DFT results

Task: estimate the BEEF-vdW on rescaled rev-vdW-DF2 geometries result for interstitial hydrogen just below the copper (111) surface (H coverage of 2.0 atoms/nm², most favorable site at most 2.15 Å beneath the surface) (remark: the same calculation in rev-vdW-DF2 missed its lab check on pure metals).
Answer: absorption energy (H taken from gaseous ½ H2, negative if exothermic) 0.68 eV and energy relative to H on the surface 0.69 eV